potassium magnesium copper sulfide KMgCuS2 (P-1, triclinic), Bi_{S}, 1 in every 12 substituted; LDA; total magnetization of the cell: 1 μ_B; largest on-site spin moment: 0.413 μ_B
Sr2SbBr (R-3m), Sn substituting for Sb, 1 in 7; r2SCAN; total magnetization of the cell: 0.997 μ_B; largest on-site spin moment: 0.264 μ_B
gallium aluminum nitride Ga6AlN7 (Cm, monoclinic), neutral V_{Ga} (site 1 of 6), 28-site supercell; r2SCAN; total magnetization of the cell: 3 μ_B; largest on-site spin moment: 0.603 μ_B
double perovskite LiLa2MoO6, neutral V_{Mo}, 40-site supercell; PBEsol; total magnetization of the cell: 2 μ_B
zinc-blende GaSb (F-43m), Mn substituting for Ga, 1 in 16; PBEsol+SOC (remark: doubtful); total magnetization of the cell: 4.084 μ_B
kesterite Cu2ZnGeS4, B_{Ge}, 1 in every 4 substituted; r2SCAN (remark: doubtful: the moment doesn't fit the electron count, so bands are partly filled on this k-mesh); total magnetization of the cell: 0.775 μ_B; largest on-site spin moment: 0.094 μ_B
α-NiMoO4 (C2/m, monoclinic), Al_{Ni} (site 1 of 2), 1 in every 4 substituted; PBEsol+U; total magnetization of the cell: 5 μ_B; largest on-site spin moment: 1.617 μ_B
H4Pb2CuO4Cl2 (P4mm, tetragonal), S_{Cl} (1-fold site), 1 in every 4 substituted; PBEsol; total magnetization of the cell: 3 μ_B; largest on-site spin moment: 0.738 μ_B
Si8C7Ge (F-43m, cubic), neutral C_{i}, 64-site supercell; PBEsol (remark: doubtful: the moment doesn't fit the electron count, so bands are partly filled on this k-mesh); total magnetization of the cell: 1.756 μ_B; largest on-site spin moment: 0.247 μ_B
H3CuZnO3Cl (P21/m), neutral H interstitial, 36-atom cell; r2SCAN; total magnetization of the cell: 3 μ_B; largest on-site spin moment: 0.672 μ_B
In2Al5As5Sb2 (Cm, monoclinic), neutral V_{Sb} (site 2 of 2), 42-site supercell; r2SCAN+D4 (remark: doubtful); total magnetization of the cell: 1 μ_B
CaInVF6 (P312), neutral Ne interstitial, 27-atom cell; PBEsol; total magnetization of the cell: 6 μ_B; largest on-site spin moment: 1.583 μ_B
powellite (CaMoO4), Lu_{Ca}, with 12.5% lutetium; r2SCAN; total magnetization of the cell: 1 μ_B; largest on-site spin moment: 0.228 μ_B
calcium bismuth oxide CaBiO3 (R3, rhombohedral), Na_{Ca} (site 2 of 2), with 25% sodium; PBEsol (remark: doubtful: the moment doesn't fit the electron count, so bands are partly filled on this k-mesh); total magnetization of the cell: 0.875 μ_B; largest on-site spin moment: 0.137 μ_B
B3 BeS, Bi_{Be}, 1 in every 16 substituted; PBEsol+D3 (remark: doubtful: the moment doesn't fit the electron count, so bands are partly filled on this k-mesh); total magnetization of the cell: 0.778 μ_B; largest on-site spin moment: 0.115 μ_B
Zn2SnSiO6 (C2), Bi substituting for Sn, 1 in 4; MS0; total magnetization of the cell: 1 μ_B; largest on-site spin moment: 0.216 μ_B
beta-K2SO4-type Ba2SiO4, Fe_{Si}, 1 in every 4 substituted; AK13; total magnetization of the cell: 4.001 μ_B; largest on-site spin moment: 3.067 μ_B
alpha-PbO2-type SnO2 (Pbcn), Ru substituting for Sn, 1 in 8; PBEsol; total magnetization of the cell: 2.031 μ_B
B4 MgSe, Ir_{Mg}, with 6.25% iridium; LDA; total magnetization of the cell: 3 μ_B; largest on-site spin moment: 1.782 μ_B
Fr2LiAlF6 (P-3m1), Ba substituting for Fr, 1 in 6; r2SCAN; total magnetization of the cell: 0.926 μ_B; largest on-site spin moment: 0.078 μ_B
Ba6Ni5O15 (R32), Au substituting for Ni (site 2 of 3), 1 in 5; SOGGA11; total magnetization of the cell: 3.013 μ_B; largest on-site spin moment: 1.503 μ_B
Cd7Se6Te (I-4m2, tetragonal), As_{Se} (site 2 of 3), 1 in every 12 substituted; LDA (remark: doubtful); total magnetization of the cell: 0.391 μ_B; largest on-site spin moment: 0.088 μ_B
ZrMo3S5Te3 (P3m1, trigonal), neutral Te_{S} (site 2 of 5), 36-site supercell; LDA (remark: doubtful); total magnetization of the cell: 0.006 μ_B
MgAl2TiO6 (R3), P substituting for O (site 1 of 2), 1 in 24; r2SCAN; total magnetization of the cell: 1 μ_B; largest on-site spin moment: 0.420 μ_B
TeO2 (C2/c, monoclinic), Fe_{Te}, 1 in every 8 substituted; PBEsol; total magnetization of the cell: 4 μ_B; largest on-site spin moment: 3.500 μ_B
magnesium cadmium zinc oxide Mg3Cd3Zn2O8 (Amm2, orthorhombic), neutral V_{Cd} (site 1 of 2), 32-site supercell; WC (remark: doubtful: the moment doesn't fit the electron count, so bands are partly filled on this k-mesh); total magnetization of the cell: 1.48 μ_B; largest on-site spin moment: 0.199 μ_B
magnesium zinc oxide MgZnO2 (P6_3mc, hexagonal), neutral V_{Zn}, 32-site supercell; LDA; total magnetization of the cell: 1.926 μ_B; largest on-site spin moment: 0.375 μ_B
rubidium copper tantalum sulfide Rb2CuTaS4 (Fddd, orthorhombic), neutral V_{Rb}, 32-site supercell; r2SCAN; total magnetization of the cell: 1 μ_B; largest on-site spin moment: 0.121 μ_B
BaFeTeO6 (P312, trigonal), neutral V_{O}, 27-site supercell; r2SCAN+rVV10; total magnetization of the cell: 14 μ_B; largest on-site spin moment: 4.019 μ_B
indium aluminum arsenide In5Al2As7 (I-4m2, tetragonal), Hg_{In} (site 1 of 3), 1 in every 10 substituted; LDA (remark: doubtful); total magnetization of the cell: 0.059 μ_B; largest on-site spin moment: 0.015 μ_B
BaIrSbO6 (P312, trigonal), neutral V_{O}, 27-site supercell; mBEEF; total magnetization of the cell: 4 μ_B; largest on-site spin moment: 1.050 μ_B
hexagonal BaTiO3 (P6_3/mmc, hexagonal), Sc_{Ti} (site 1 of 2), 1 in every 6 substituted; DD-PBE0; total magnetization of the cell: 1 μ_B; largest on-site spin moment: 0.121 μ_B